First-principles data

La2Pd3CuAl4 (space group No. 115) | r²SCAN | DOS within ~0.4 eV of E_F 0.675 states/eV per atom
BaZn2 (space group No. 74) | MS-B86bl | DOS within ~0.4 eV of E_F 0.652 states/eV per atom